1. clean, 2×1-reconstructed (001) face of silicon, band of the Ge-H stretch of GeH bonded to three Si (one mode per cell) at the reacting site after the step SnH4(g) → SnH3* + H* (at neighbouring atoms of two dimers in one row (bare Ge and bare Ge)), 2.4 nm² cell: PBEsol (remark: the product may have lower forms) mean length of the stretching bonds 1.551 Å
2. β-Si3N4(0001) with 6.0 NH2 and 6.0 NH per nm², band of the N-H stretch of weakly hydrogen-bonded NH bonded to two Si (one mode per cell) at the reacting site after the step N-H* + Ru(EtCp)(dmpd) → N-Ru(EtCp)* + Hdmpd (dmpd = 2,4-dimethylpentadienyl), 1.5 nm² cell: rev-vdW-DF2 (remark: the product may have lower forms) mean length of the stretching bonds 1.032 Å